First-principles data

When Cl substituting for Br in a sheet of Cu2MoBr6 (1 out of 24) is calculated with PBEsol, the net spin magnetisation per cell is 8 μ_B and the max. atomic spin moment ms is 1.658 μ_B. We ran r²SCAN+D3(BJ) on a sheet of HfTaSe2Te2 in Cm (1 layer) and found that its D(E) averaged from about 0.2 eV below to about 0.2 eV above EF is 0.446 states/eV per atom. We ran r2SCAN on Mn substituting for Ti in Ti2CAs in R-3m, #166 (1 out of 14) and found that its D(E) averaged from about 0.4 eV below to about 0.4 eV above EF is 0.549 states/eV per atom. We ran SevenNet-0 (machine-learned potential) on a neutral Zn-on-Hg antisite in HgZnS2 in R3m, #160 (28-atom cell, μi = μi(pure element)) and found that its E_form is -1.4 eV.